Calculated properties

Formula & Space group & System & Theory & Remark & Result \\
\hline
orthorhombic Rh$_2$Ni$_3$(001) surface & Immm & 19.2 Å film & DFT (PBEsol) & - & density of states within about 0.2 eV of the Fermi level 1.901 states/eV per atom; spin polarisation near the Fermi level -21.54 %; largest spin moment on one atom 0.653 μB \\
monoclinic Al$_6$P$_4$AsSb & Pm & neutral phosphorus-site vacancy (V$_{\mathrm{P}}$) (site 2 of 4), 48-atom cell, from the pure elements & HSE06 hybrid DFT & doubtful: it includes the strain energy of another functional's geometry & formation energy 4.6 eV \\